An In atom (bonded to 5 O; 3.54 Å from the defect) at an O vacancy (charge +2; the missing O was bonded to 1 In and 3 Zn; nearest metals In at 2.0 Å, Zn at 2.0 Å, Zn at 2.3 Å, Zn at 3.1 Å and Zn at 3.2 Å) in a-InGaZnO4 (low density, 4.75 g/cc) was studied in DFT-r2SCAN (remark: not checked against measurements; a learned potential made the glass; without the cell's charged background, about 0.2 eV higher per unit of positive charge; with the core hole its sign may differ), where its initial-state indium 1s core-electron binding energy minus its mean value in the film without defects equals 0.25 eV and its initial-state contribution to the In 1s binding energy shift, referenced to the same atom with no defect present equals 0.08 eV.